DFT results

- BiInO2 (space group P6_3/mmc): r2SCAN+rVV10 G 42 GPa, elastic modulus 113 GPa
- BaIr2Si2 (space group P2_1/c): r2SCAN meta-GGA G 49 GPa, elastic modulus 131 GPa
- CsAgTeS3 (space group P2_13): r2SCAN+rVV10 G 5 GPa, elastic modulus 13 GPa
- InGaAs2 (space group I-42d): r2SCAN+rVV10 G 37 GPa, elastic modulus 93 GPa